Calculated properties

Crystal; Space group; System; Theory; Remark; Result
kingstonite (Rh₃S₄); -; r2SCAN-optimized geometry with lattice parameters c < a < b; r²SCAN + Boltzmann transport with a constant mean free path; "this method missed its lab check; the mean Hall coefficient's sign depends on the scattering that is assumed"; ordinary ⟨RH⟩ (295 K, B → 0, orientation average) 11.8 ×10⁻¹⁰ m³/C
YCd3; Cmcm; r2SCAN structure, axes c < a < b; r²SCAN + Boltzmann transport with a constant relaxation time; "this method missed its lab check on Hall coefficients for a constant mean free path; the mean Hall coefficient's sign depends on the scattering that is assumed"; "weak-field ordinary Hall coefficient at 295 K with the magnetic field along the a axis -1.37 ×10⁻¹⁰ m³/C; weak-field ordinary Hall coefficient at 295 K with the magnetic field along the b axis -1.31 ×10⁻¹⁰ m³/C; low-field ordinary Hall coefficient RH at 295 K for B ∥ c 0.565 ×10⁻¹⁰ m³/C; ordinary ⟨RH⟩ (295 K, B → 0, orientation average) -0.705 ×10⁻¹⁰ m³/C"
LuNiGa₂; Cmcm, #63; structure optimized with r2SCAN, axes chosen so that b > c > a; PBEsol + Boltzmann transport with a constant mean free path; the same calculation in r2SCAN missed its lab check; "weak-field ordinary Hall coefficient at 295 K with the magnetic field along the a axis 2.29 ×10⁻¹⁰ m³/C; weak-field ordinary Hall coefficient at 295 K with the magnetic field along the b axis 6.47 ×10⁻¹⁰ m³/C; low-field ordinary Hall coefficient RH at 295 K for B ∥ c 2.58 ×10⁻¹⁰ m³/C; ordinary ⟨RH⟩ (295 K, B → 0, orientation average) 3.78 ×10⁻¹⁰ m³/C"
Bi2Te3-type indium sesquitelluride; R3̄m, #166; r²SCAN geometry; PBEsol + Boltzmann transport with a constant mean free path; "the same calculation in r2SCAN missed its lab check; without dispersion, so weakly bound layers or chains may lie too far apart; so anisotropic that a polycrystal's value can lie far from the mean"; "weak-field ordinary Hall coefficient at 295 K with the magnetic field along the a axis -3.26 ×10⁻¹⁰ m³/C; low-field ordinary Hall coefficient RH at 295 K for B ∥ c -10.6 ×10⁻¹⁰ m³/C; ordinary ⟨RH⟩ (295 K, B → 0, orientation average) -5.71 ×10⁻¹⁰ m³/C"
L12 NbIr₃; -; -; PBEsol + Boltzmann transport with electron-phonon scattering; the same calculation in r2SCAN missed its lab check on Hall coefficients for a constant mean free path; "weak-field ordinary Hall coefficient at 295 K 5.46 ×10⁻¹⁰ m³/C; 295 K carrier Hall mobility (phonon scattering only) 72 cm² V⁻¹ s⁻¹"
B2 RhZn; -; r²SCAN geometry; r²SCAN + spin-orbit coupling + Boltzmann transport with a constant mean free path; the same calculation in r2SCAN missed its lab check; weak-field ordinary Hall coefficient at 295 K 1.65 ×10⁻¹⁰ m³/C